Simulation summary

We ran r2SCAN on CaHfIr (space group #129) and found that its depth of absorption at 30.4 nm by TDDFT is 9.5 nm, its depth of absorption at 58.4 nm by TDDFT is 18.1 nm, its reflectance at 30.4 nm by TDDFT is 2.4 % and its reflectance at 58.4 nm by TDDFT is 2.4 %. When Li7Nb8O24 (space group #1) is calculated with r2SCAN, the depth of absorption at 30.4 nm by TDDFT is 12.2 nm, the depth of absorption at 58.4 nm by TDDFT is 8.6 nm, the reflectance at 30.4 nm by TDDFT is 1.2 % and the reflectance at 58.4 nm by TDDFT is 7.4 %. We ran r2SCAN on MnIrBr6 (space group #12) and found that its depth of absorption at 30.4 nm by TDDFT is 67.7 nm, its depth of absorption at 58.4 nm by TDDFT is 12.2 nm, its reflectance at 30.4 nm by TDDFT is 0.38 % and its reflectance at 58.4 nm by TDDFT is 8 %. We ran r2SCAN on KFe2S3 (space group #63) and found that its depth of absorption at 30.4 nm by TDDFT is 60.2 nm, its depth of absorption at 58.4 nm by TDDFT is 13.7 nm, its reflectance at 30.4 nm by TDDFT is 0.33 % and its reflectance at 58.4 nm by TDDFT is 5.8 %.